Calculated properties

Task: estimate the r2SCAN result for SrNi2SnSb [P4/nmm].
Answer: ρλ figure of merit along the worst transport axis 17.4 ×10⁻¹⁶ Ω m²

Task: estimate the r2SCAN result for tetragonal Zr4TiRu5 [P4/mmm].
Answer: ρλ figure of merit along the worst transport axis 19.7 ×10⁻¹⁶ Ω m²

Task: estimate the r2SCAN result for tetragonal SrCu3Si [P4/nmm].
Answer: ρλ figure of merit along the worst transport axis 13.9 ×10⁻¹⁶ Ω m²

Q: What does r2SCAN give for tetragonal Ni9Sn2Sb [P4/mmm]?
A: The ρλ figure of merit along the worst transport axis is 33.0 ×10⁻¹⁶ Ω m².